Calculated properties

When PbGe2Te3 [Cm] (-2% biaxial strain in the (001) plane) is calculated with r²SCAN (remark: without LO-TO splitting), the highest-frequency Γ mode without LO–TO splitting is 151 cm⁻¹. We ran GGA-PBEsol on cubic Rh₃Ir [Pm3̄m, No. 221] and found that its V/N is 13.6 Å3/atom. When tetragonal NaCdPO₄ [I4̄, No. 82] is calculated with GGA-PBEsol, the calculated direct gap E_g,dir is 3.697 eV. When monoclinic TeSe₂ [C2, No. 5] is calculated with r²SCAN+D3(BJ) (remark: without LO-TO splitting), the highest-frequency Γ mode without LO–TO splitting is 198 cm⁻¹. When tetragonal KAg₂CuO₂ [I4/mmm, No. 139] (in the KNa₂CuO₂ lattice) is calculated with r²SCAN, the average DOS within approximately ±0.2 eV of the Fermi level is 0.083 states/eV per atom. When rhombohedral Na₃WO₃F₃ [R3, No. 146] (under uniaxial strain of +1.2% in the [0001] direction) is calculated with GGA-PBEsol, the V/N is 13.5 Å3/atom. We ran rSCAN on HfIrAu2 [P4/mmm] and found that its average DOS within approximately ±0.2 eV of the Fermi level is 0.687 states/eV per atom and its ⟨v_F⟩ is 3.483 10⁵ m/s. When tetragonal Zr₂CuGe [P4/mmm, No. 123] is calculated with GGA-PBEsol, the c13 is 117.4 GPa, the c33 is 175.4 GPa, the c44 is 75.78 GPa, the VRH Poisson's ratio is 0.381, the aggregate compressional wave velocity V_P is 4.781 km/s and the S-wave velocity of the polycrystalline material is 2.097 km/s.